First-principles data

Crystal & Case & Method & Remark & E$_{surf}$ (mean of both faces, relative to the crystal and free H2O at 0 K) [J m-2] \\
\hline
free-standing (100) slab of tetragonal (P42/nmc) HfO$_2$ with 8 cation layers & orientation given for a 3.6 × 3.6 × 5.2 Å bulk cell, each surface carrying 4 adsorbed H$_2$O per 37 Å² & r2SCAN on r2SCAN+rVV10 geometries & the same calculation in r2SCAN+rVV10 missed its lab check; it may have no barrier to the lower form; only metastable & -0.54 \\